{"formula": "ScBi2SbS6", "sg": "P1", "case": "uniaxial strain ∥ [001]: -1.2%", "xc": "HSE", "calculated VBM–CBM gap [eV]": 2.35}
{"formula": "CoPdPt2N", "sg": "P4/mmm", "xc": "OFR2", "calculated VBM–CBM gap [eV]": 0.00}
{"formula": "FeRu3Ga12", "sg": "Amm2", "case": "+1.2% biaxial strain parallel to (001)", "xc": "GGA-PBEsol", "calculated VBM–CBM gap [eV]": 0.34}
{"formula": "BaSrH3Br", "sg": "C2/m", "xc": "HISS+SOC", "calculated VBM–CBM gap [eV]": 3.36}
{"formula": "Mg2NiSi", "sg": "P6_3/mmc", "xc": "HISS", "calculated VBM–CBM gap [eV]": 0.00}
{"formula": "Mo3Co3Al2", "sg": "R32", "case": "P = 4 GPa", "xc": "SG4", "calculated VBM–CBM gap [eV]": 0.00}
{"formula": "ordered ZnSn0.5Si0.5N2", "sg": "Pm", "xc": "optB88-vdW", "calculated VBM–CBM gap [eV]": 0.16}
{"formula": "Pt3Ni2Cu", "sg": "P4/mmm", "xc": "PBEsol+DMFT", "calculated VBM–CBM gap [eV]": 0.00}
{"formula": "HfIr", "sg": "P4/mmm", "xc": "HSE", "calculated VBM–CBM gap [eV]": 0.00}
{"formula": "Sc6Ir3NiPd2", "sg": "Cmmm", "xc": "HSE", "calculated VBM–CBM gap [eV]": 0.00}
{"formula": "Sb2Se2Te", "sg": "R-3m", "case": "-3% uniaxial strain along [11-20]", "xc": "HSE06+D3(BJ)", "remark": "doubtful: the k-points may have missed a band edge, or a crossing of bands", "calculated VBM–CBM gap [eV]": 0.39}
{"formula": "ZnLa2", "sg": "P4/mmm", "xc": "LDA", "calculated VBM–CBM gap [eV]": 0.00}
{"formula": "ordered Ba0.5Sr0.5O2", "sg": "Cmmm", "case": "-1% biaxial strain parallel to (100)", "xc": "RS-DDH", "calculated VBM–CBM gap [eV]": 5.42}
{"formula": "CaLa2CoNi", "sg": "Pm", "xc": "vdW-DF-cx", "calculated VBM–CBM gap [eV]": 0.00}
{"formula": "alpha-elemental boron", "case": "P = 7.5 GPa", "xc": "MN15-L", "calculated VBM–CBM gap [eV]": 1.41, "experimental value": "B (phase not stated) at ambient pressure: band gap 1.44 eV (thermal gap from intrinsic conduction, resistance versus temperature)"}
{"formula": "ordered Sr0.5Ca0.5IBr", "sg": "P-1", "xc": "HSE", "calculated VBM–CBM gap [eV]": 4.32}
{"formula": "BaCaAuAs", "sg": "F-43m", "xc": "HSE12s", "calculated VBM–CBM gap [eV]": 0.73}
{"formula": "dolomite CaMgC2O6", "case": "uniaxial strain ∥ [0001]: +1%", "xc": "HSE", "calculated VBM–CBM gap [eV]": 7.17}
{"formula": "Na2MgCl4", "sg": "Cmmm", "xc": "B3LYP", "calculated VBM–CBM gap [eV]": 6.97}
{"formula": "TiTaCu2", "sg": "P2/m", "xc": "HSE", "calculated VBM–CBM gap [eV]": 0.00}
{"formula": "Sb2S3 (diantimony trisulfide)", "sg": "P2_1/c", "case": "-0.8% biaxial strain parallel to (010)", "xc": "HLE17", "calculated VBM–CBM gap [eV]": 1.95, "experimental value": "unstrained Sb2S3 (orthorhombic): band gap 1.7 eV (0 K, approximate)"}
{"formula": "RuAl7", "sg": "P4/mmm", "xc": "r²SCAN", "calculated VBM–CBM gap [eV]": 0.00}
{"formula": "YCo4Ga", "sg": "F-43m", "xc": "HSE", "calculated VBM–CBM gap [eV]": 0.00}
{"formula": "Pt2S3Te", "sg": "P3m1", "case": "+1.5% biaxial strain in the (0001) plane", "xc": "SCAN", "calculated VBM–CBM gap [eV]": 0.00}